DFT results

When an O atom (bonded to 2 In and 1 Ga; 3.45 Å from the defect) at interstitial H (charge -1; as a hydroxyl; nearest metals In at 2.6 Å, Zn at 2.6 Å, Ga at 2.7 Å, In at 2.7 Å and In at 2.7 Å) in amorphous InGaZnO₄ is calculated with LAK on r2SCAN geometries (remark: such values missed their lab check; a learned potential made the glass; metals trap two of the electrons, and in HSE06 such forms are almost never as stable as charge +1), the C_Q(¹⁷O) is 5.64 MHz. When an O atom (bonded to 1 Ga and 3 Zn; 2.80 Å from the defect) at an O vacancy holding one H (charge -1; as H on metal; the missing O was bonded to 1 Ga and 3 Zn; nearest metals Zn at 1.4 Å, Zn at 1.9 Å, Zn at 2.0 Å, Ga at 2.3 Å and Zn at 3.3 Å) in a-Ga-Zn-O (cation ratio Ga:Zn = 1:5) is calculated with HSE06 on r2SCAN geometries (remark: such values missed their lab check; a learned potential made the glass; it may ionize in a larger cell; metals trap two of the electrons, and in HSE06 such forms are almost never as stable as charge +1), the C_Q(¹⁷O) is 2.58 MHz. We ran r²SCAN on an O atom (bonded to 2 Ga; to 3 Ga without the defect; 2.82 Å from the defect) at interstitial H (charge -1; as a hydroxyl; nearest metals Ga at 2.5 Å, In at 2.6 Å, Ga at 2.7 Å, Ga at 3.0 Å and Ga at 3.1 Å) in a-In-Ga-O (cation ratio In:Ga = 1:5) (remark: such values missed their lab check; a learned potential made the glass; metals trap two of the electrons, and in HSE06 such forms are almost never as stable as charge +1) and found that its C_Q(¹⁷O) is -4.98 MHz and its EFG asymmetry parameter η is 0.81. We ran HSE06 on r2SCAN geometries on an O atom (bonded to 3 Ga; 2.72 Å from the defect) at an O vacancy holding one H (charge +1; as H on metal; the missing O was bonded to 3 Ga; nearest metals Ga at 1.7 Å, Ga at 1.9 Å, Ga at 2.1 Å, Ga at 3.3 Å and Ga at 3.4 Å) in amorphous Ga₂O₃ (remark: such values missed their lab check; a learned potential made the glass) and found that its C_Q(¹⁷O) is 4.15 MHz.